DFT results

| Crystal | Space group | System | Functional | Remark | Result |
|---|---|---|---|---|---|
| Li4Ge2S5O | Cm | - | SevenNet-0 (machine-learned potential) | - | E_form -1.01 eV per atom |
| In5GaP4Sb2 | Pmm2 | -1.6% biaxial strain in the (010) plane | DFT-r2SCAN | - | calculated minimum direct band gap 0.166 eV |
| Ga2AlP3 | Cm | +2% biaxial strain in the (010) plane | PBE0@PBE | - | calculated minimum direct band gap 2.868 eV |
| Ni2AuIn | P4/mmm | - | RPA@r²SCAN | - | E_form -0.13 eV per atom |
| Sm4SbSe3 | I4/mmm | -1% biaxial strain in the (001) plane | DFT-PBEsol | - | near-Fermi-level density of states (DOS, window half-width ≈ 0.2 eV) 4.776 states/eV per atom; spin polarisation in the vicinity of the Fermi level 98.80 %; largest local spin magnetic moment μ_spin 5.590 μ_B; strain energy 2.387 meV per atom; mean in-plane stress σ_∥ (positive = tensile) -1.530 GPa |
| Co6SnO8 | I4/mmm | - | DFT-r2SCAN | - | largest local spin magnetic moment μ_spin 2.530 μ_B |
| TiMoCo | Imm2 | - | r²SCAN-L | - | near-Fermi-level density of states (DOS, window half-width ≈ 0.2 eV) 1.095 states/eV per atom; average Fermi velocity 2.374 10⁵ m/s |
| Li2TeCl6 | P-31c | - | HSE06+D3(BJ) | doubtful: it includes the strain energy of another functional's geometry | E_form -1.28 eV per atom |
| Mg2Pt4AlGa3 | C2 | - | DFT-PBEsol | - | volume 16.6 Å³/atom |
| TiVGe4 | F222 | +2.4% biaxial strain in the (001) plane | DFT-r2SCAN | - | first-shell Ti bond distance (max.) 2.912 angstrom; ε_zz (z normal to the (001) plane) -1.077 % |
| C10H8N2 | P21/c | +3% uniaxial strain along [001] | r²SCAN+D3(BJ) | - | strain energy 0.203 meV per atom; uniaxial stress (tension positive) 0.160 GPa |
| Ta3Sb4 | I4/mmm | on the lattice of Zr3Sb4 | DFT-r2SCAN | - | calculated electronic band gap 0.00 eV |
| CdHg2S2Se | R3m | - | DFT-r2SCAN | - | unit cell dimension a 4.249 angstrom; c-axis length 31.18 angstrom; calculated density 6.712 g/cc; mean nearest-neighbour distance 2.578 angstrom; minimum first-shell distance around S 2.553 angstrom; first-shell S bond distance (max.) 2.585 angstrom |
| W2MoSe4Te2 | P3m1 | +1.5% biaxial strain in the (0001) plane | HSE06+D3 | - | calculated electronic band gap 1.15 eV |
| RuCo2Al3 | P4/mmm | - | DFT-PBEsol | - | E_form -0.62 eV per atom |
| Hf2V3Mo2 | R-3m | - | DFT-r2SCAN | - | volume 16.1 Å³/atom |
| V2NiRh | Cmcm | +3% uniaxial strain along [100], other dimensions held | DFT-PBEsol | - | calculated electronic band gap 0.00 eV |
| YbPdAs | P-62m | at 2 GPa | DFT-PBEsol | doubtful: the pseudopotential, basis or grid may have caused an error | near-Fermi-level density of states (DOS, window half-width ≈ 0.2 eV) 0.480 states/eV per atom |
| BaIn6Si2 | P4/mmm | - | PET-OMAD-S (machine-learned potential) | - | E_form -0.10 eV per atom |
| SrLaGa8 | C2/m | - | DFT-r2SCAN | - | volume 20.7 Å³/atom |
| W3GaC2 | P63/mmc | at 16 GPa | DFT-r2SCAN | - | volume 11.7 Å³/atom |
| Nb11W | Immm | at 20 GPa | r²SCAN-L | - | near-Fermi-level density of states (DOS, window half-width ≈ 0.4 eV) 1.227 states/eV per atom |
| CsKMoOF5 | Imm2 | +2% biaxial strain in the (010) plane | DFT-HSE06 | - | unit cell dimension a 6.503 angstrom; cell parameter along the b axis 6.244 angstrom; c-axis length 9.445 angstrom; calculated density 3.281 g/cc; mean nearest-neighbour distance 2.130 angstrom; minimum first-shell distance around Cs 3.146 angstrom |
| ZrMn6GaSn5 | P-6m2 | - | DFT-r2SCAN | - | volume 18.5 Å³/atom |